Simulation summary

CuAu-ordered GaSb0.5As0.5 (#115), antisite Sb on the As sublattice (Sb_As), at the allowed chemical potentials that minimize its formation energy
functional: r²SCAN+rVV10 with HSE06 band edges
formation energy in the 0 charge state with the Fermi level at the valence band maximum: -0.04 eV

zircon-type YAsO4, (101) facet, outermost layer Y, subsurface 2 O, from the bulk band edges
functional: r2SCAN meta-GGA
valence band maximum below the vacuum level: 6.05 eV

YRh2 (Fd-3m), (110) surface, ending in Rh over YRh
functional: r2SCAN meta-GGA
work function Φ: 4.10 eV

Na2H4Te2O7 (P-1), (001) surface, ending in NaO over O
functional: r2SCAN meta-GGA
specific surface energy: 0.43 J m⁻²

BaAg6F12 (#166), (10-11) facet, outermost layer Ag (out of AgF2), subsurface 2 F (out of AgF2) and 2 F, from the bulk band edges
functional: r2SCAN meta-GGA
E_vac − E_CBM: 6.92 eV

Y2Ti3Si4 (#14), (010) facet, outermost layer a half-occupied layer of Ti, subsurface Si
functional: r2SCAN meta-GGA
specific surface energy: 1.96 J m⁻²

VMn2NiP2 (#26), (001) facet, outermost layer a half-occupied layer of V, subsurface Mn
functional: r2SCAN meta-GGA
work function Φ: 3.50 eV

Ba(NO3)Cl (#62), antisite Cl on the O sublattice (Cl_O), 8d site (0.07, 0.55, 0.35)
functional: DD-RSH-CAM
remark: further charges may be stable
E(+/0) - E_VBM: 2.74 eV
E_CBM - E(+/0): 4.33 eV
E(0/-) - E_VBM: 3.37 eV
E_CBM - E(0/-): 3.70 eV

C2H5LiO2 (Pbca)
functional: r²SCAN+rVV10
E_exfol: 11.3 meV Å⁻²
E_exf per atom: 11 meV/atom
monolayer ionization energy: 5.39 eV
E_vac − E_CBM (monolayer): 0.36 eV

Y2NiRu (#123), (100) facet, outermost layer a half-occupied layer of Y, subsurface NiRu
functional: r2SCAN meta-GGA
specific surface energy: 1.88 J m⁻²

T2-MgAl2C2, (10-11) facet, outermost layer Al, subsurface C, from the bulk band edges
functional: HSE06 hybrid DFT
E_vac − E_CBM: 1.37 eV

Y3AlO6 (#148), (11-20) facet, outermost layer a half-occupied layer of O, subsurface O and 2 Y, from the bulk band edges
functional: HSE06 hybrid DFT
valence band maximum below the vacuum level: 6.22 eV